First-principles data

compound; symmetry; method; mean interlayer spacing ⟨d⟩ [Å]
MgSn₅O₆; Pm; PBE+D3(BJ); 4.734
BiSbSeTe₂; C2/m; PBE+D3(BJ); 9.845
HfSeTe; P2/m; PBE+D3(BJ); 6.418
SnSSe; C2/m; PBE+D3(BJ); 5.956
MoWS4; C2/m; PBE+D3(BJ); 6.057
Hf₂ZrSe₄Te₂; C2/m; PBE+D3(BJ); 6.308
NbWSe₄; Cm; PBE+D3(BJ); 6.211
antimony(III) sulfide; C2/m; PBE+D3(BJ); 8.961
SnGeBi₄Se₈; Cm; r²SCAN+D3(BJ); 13.44
HfS3; P21/m; PBE+D3(BJ); 8.805
TaSn3Se8; C2/m; r²SCAN+D3(BJ); 6.173
WSTe; Cm; PBE+D3(BJ); 6.734